Computed values

The (010) surface of GeSiO4 in Cmmm (12.4 Å film) was studied in PBEsol (remark: doubtful: it includes the strain energy of another functional's geometry), where its surface energy γ equals 1.14 J m-2.
Within PBEsol, the scandium aluminate(112̄0) surface in R3m (thickness t = 9.6 Å) is found to have a surface energy γ of 1.38 J m-2.